First-principles data

| crystal | symmetry | case | method | remark | average electron effective mass [m_0] | expt. |
|---|---|---|---|---|---|---|
| monoclinic Cu2ZnGa2S5 | Cm | +2.4% biaxial strain in (010), no Poisson relaxation | r²SCAN | - | 0.16 | - |
| YBiO3 | P-3m1 | - | rSCAN | - | 0.57 | - |
| Ga2S3 | Cm | +0.8% uniaxial strain along [001] | r²SCAN | - | 0.35 | - |
| GaAlN2 | Cm | - | r²SCAN | - | 0.25 | - |
| orthorhombic BaCaAl4Se4Te4 | C222 | +1.5% [010] uniaxial strain | GGA-PBEsol | - | 0.40 | - |
| monoclinic YInCl6 | C2/c | - | rev-vdW-DF2 | - | 0.88 | - |
| monoclinic C2H4O2SSe | Pc | - | HSE06+D3(BJ) | - | 1.02 | - |
| cubic RbCaRhF6 | F-43m | - | WC | - | 1.79 | - |
| orthorhombic Mg3MoN4 | Pmn21 | -0.75% (010) biaxial strain | r²SCAN | doubtful | 2.20 | - |
| orthorhombic Nb2SbO7F | Cmmm | +1.5% (001) biaxial strain | GGA-PBEsol | - | 0.30 | - |
| monoclinic TiZrO4 | C2/m | +1.5% [001] uniaxial strain | r²SCAN | doubtful | 3.54 | - |
| GaB3N4 | Imm2 | - | LDA | - | 0.56 | - |
| W3MoO12 | I4mm | at 3 GPa | HSE | doubtful | 0.27 | - |
| Bi4Sb2Se3 | P-3m1 | - | GLLB-SC | - | 0.11 | - |
| Ba2SrIn3Si3H3 | R3 | - | GGA-PBEsol | - | 0.30 | - |
| tetragonal Rb2TeCl4Br2 | I4/mmm | - | SCAN | - | 0.50 | - |
| rhombohedral S | R-3 | +0.75% (0001) biaxial strain | PBEsol+D3 | - | 1.29 | - |
| orthorhombic CaSn2Te3 | Immm | - | LDA | - | 0.13 | - |
| tetragonal BaSr3Zr4O12 | P-42m | - | GGA-PBEsol | - | 0.68 | - |
| orthorhombic Rb2Ag2SnSe4 | C222 | - | r²SCAN | - | 0.27 | - |
| SrO | Pm-3m | at 10 GPa | TASK | - | 0.50 | SrO (Fm-3m) at ambient pressure: electron mass = 0.77 m_e (polaron, Hall mobility) |
| monoclinic MgPb3S4 | C2/m | - | r²SCAN | - | 0.27 | - |
| CsAgBr2 | P4/nmm | - | PBEsol+D3(BJ) | - | 0.25 | - |
| triclinic Cu2ZnSnS2Se2 | P1 | - | HLE16 | - | 0.21 | - |
| Pb3Zn5S6Te2 | P3m1 | on the lattice of Cd3Zn5S6Te2 | HSE | - | 0.61 | - |
| CI3F3Si | C2/m | at 1.5 GPa | r2SCAN+D3(BJ)+SOC | doubtful | 1.07 | - |
| monoclinic MgAg2SiTeSe3 | Cm | - | OFR2 | - | 0.14 | - |
| NiGaF5 | Immm | - | r²SCAN | doubtful | 5.51 | - |
| ZnO | - | -1.2% (10-10) biaxial strain | GGA-PBEsol | - | 0.14 | unstrained ZnO (hexagonal, P63mc): electron mass = 0.27 m_e (300 K) |
| Al7As4Sb3 | R3 | +2.4% uniaxial strain along [0001], other dimensions held | mTASK | - | 0.32 | - |
| scheelite-type SrMoO4 | I41/a | at 16 GPa | vdW-DF2 | - | 2.97 | - |
| NaLiMgZrSe4 | P2/m | -1.5% uniaxial strain along [100], other dimensions held | AK13 | doubtful | 0.66 | - |